crystal	system	method	remark	IR band intensity per simulation cell (electric field along the surface normal) [km/mol]
α-cristobalite SiO$_2$(101) slab bearing 4.9 single silanols (≡Si-OH) per square nanometer of surface	band of the antisymmetric C-H stretch of CH3 bonded to Hf (2 modes per cell) at the reacting site after the step O-H* + Hf(MeCp)2Me(OMe) → O-Hf(MeCp)Me(OMe)* + MeCpH, simulation cell of 1.6 nm²	r²SCAN+rVV10	not checked against measurements; the product may have lower forms	13